DFT results

ordered In0.5Ga0.5AlO3 in R3 was studied in DFT (PBEsol), where its bulk modulus B equals 206 GPa.